Simulation summary

crystal; space group; system; method; calculated direct band gap [eV]
KCs3BrICl2; P4/mmm; +3% shear strain between [001] and [100]; HSE06@PBE; 5.118
CdZn5O6; P3m1; pressurized to 8 GPa; DFT-PBE; 0.203
PbO; -; sheet, +0.5% biaxial strain in its plane; DFT (LDA); 2.393
WMo3S3Se5; P3m1; -3.6% biaxial strain in the (0001) plane; HSEsol; 1.919